Simulation summary

Formula & Space group & System & Theory & Result \\
\hline
OsTlOCl₄ & C2/m & +3% biaxial strain in the (100) plane, other dimensions held & SCAN+rVV10 & computed bandgap 0.00 eV \\
Y₂BiO₂ & I4/mmm & +1.2% biaxial strain in the (100) plane & DFT-r2SCAN & average volume per atom 20.4 Å³ per atom \\